Compound	Case	Method	Remark	Transition-state energy (relative to the separated reactants) [eV]	Reverse barrier [eV]
α-cristobalite SiO2(101) with 4.9 single Si-OH groups per nm²	reaction O-Zr(C5H5)(NMe2)2* + O3 → O-Zr(NMe2)2(C5H5O3)* (oxidant's insertion; following O-H* + ZrCp(NMe2)3 → O-Zr(C5H5)(NMe2)2* + HNMe2; the grafted Zr is bonded to one O of the surface), 1.63 nm² surface cell	HSE06-D3(BJ)//r2SCAN+rVV10	not checked against measurements; one determinant describes ozone poorly	0.18	1.04